* Ru (Fm-3m), (111)[11-2] shear at a constant hydrostatic pressure of 4 GPa, other stress components relaxed, stress and strain relative to the hydrostatic state: RPBE true shear stress τ at γ = 1.4% 2.00 GPa, true shear stress τ at γ = 3.5% 4.89 GPa, true shear stress τ at γ = 7% 9.84 GPa
* Ni2Al3 (P-3m1), D5₁₃ structure, (11-20)[0001] shear, all other stress components relaxed: DFT-r2SCAN (remark: the indices depend on the axes' setting, which may be turned 180° about c from the usual one) true shear stress τ at γ = 1.4% 1.45 GPa, true shear stress τ at γ = 3.5% 3.56 GPa, true shear stress τ at γ = 7% 6.87 GPa, true shear stress τ at γ = 10.5% 9.87 GPa, true shear stress τ at γ = 14% 12.3 GPa, true shear stress τ at γ = 17.5% 14.0 GPa
* BaF2 (Fm-3m), cubic fluorite, shear plane (111), shear direction [11-2], all other σij = 0: RPBE true shear stress τ at γ = 21% 4.27 GPa, true shear stress τ at γ = 24.5% 4.76 GPa, true shear stress τ at γ = 26.7% 4.83 GPa
* ZnSe (F-43m), under (111)[11-2] shear, all other stress components relaxed: RPBE true shear stress τ at γ = 21% 2.97 GPa, true shear stress τ at γ = 24.5% 3.25 GPa, true shear stress τ at γ = 28% 3.49 GPa, true shear stress τ at γ = 31.5% 3.69 GPa, true shear stress τ at γ = 35% 3.88 GPa, true shear stress τ at γ = 38.5% 4.05 GPa
* AuAl2 (Fm-3m), cubic fluorite, shear plane (001), shear direction [110], all other σij = 0: RPBE (remark: past the first instability in r2SCAN) true shear stress τ at γ = 14% 6.53 GPa, true shear stress τ at γ = 17.5% 7.98 GPa, true shear stress τ at γ = 21% 8.88 GPa, true shear stress τ at γ = 24.5% 8.54 GPa
* In2O3 (Ia-3), bixbyite structure, shear on (011) along [1-11], other stress components relaxed: DFT-PBEsol true shear stress τ at γ = 1.4% 0.84 GPa, true shear stress τ at γ = 3.5% 2.10 GPa, true shear stress τ at γ = 7% 4.18 GPa, true shear stress τ at γ = 10.5% 6.19 GPa, true shear stress τ at γ = 14% 8.11 GPa, true shear stress τ at γ = 17.5% 9.85 GPa
* SiC (P63mc), 6H, (10-10)[-12-10] shear, all other stress components relaxed: DFT-PBEsol true shear stress τ at γ = 1.4% 2.65 GPa, true shear stress τ at γ = 3.5% 6.59 GPa, true shear stress τ at γ = 7% 12.9 GPa, true shear stress τ at γ = 10.5% 18.7 GPa, true shear stress τ at γ = 14% 23.8 GPa, true shear stress τ at γ = 17.5% 27.7 GPa